{"compound": "Cu", "space_group": "Fm-3m", "system": "substitutional Si-F pair (both on Cu sites), 108-site supercell, 3.08 Å apart, on lattice sites 2.53 Å apart, sharing no host neighbours", "method": "r²SCAN", "shortest F-Cu interatomic distance [Å]": 2.13, "offset Δr(F) from the lattice site [Å]": 0.51}